Simulation summary

## Hg$_{5}$Cd$_{3}$S$_{6}$Se$_{2}$ (space group P3m1, No. 156)
SG4 results
volume: 26.1 Å³/atom

## La2YCuO6 (space group P2/m)
AM05 results
formation energy: -2.72 eV/atom